Calculated properties

A P dopant on a S site (1-fold site) in BiSbOS2 in P4/nmm, no. 129 (5% P doping) was studied in r²SCAN+D3(BJ), where its lattice constant a equals 3.884 Å, its lattice constant c equals 13.78 Å, its mean distance from the doped site to its nearest neighbour equals 2.366 Å and its change in volume per atom equals 0.247 %.

Within r²SCAN, MgLa2Co2(101) surface in P4/mbm, no. 127 (8.7 Å slab) is found to have a density of states within about 0.2 eV of the Fermi level of 0.783 states/eV per atom.